Simulation summary

M06-2X gives a neutral S vacancy (site 2 of 3) in Zn6S5Se (C222) (24-atom cell) a calculated max. energy gap near E_F of 4.437 eV and a calculated energy of the lowest unoccupied state relative to the highest occupied state of 4.437 eV.
Stillinger-Weber (force field) predicts that the (100) surface of Cd3STe2 (Imm2) (11.1 Å film) has a surface formation energy of 0.65 J/m2.
BEEF-vdW predicts that the (100) surface of TaB2 (I41/amd) (6.4 Å film) (remark: doubtful: it includes the strain energy of another functional's geometry) has a surface formation energy of 2.60 J/m2.
r2SCAN+rVV10 gives Sc2Mn2Ga2C (C2/m) a DOS within ~0.2 eV of E_F of 0.475 states/eV per atom.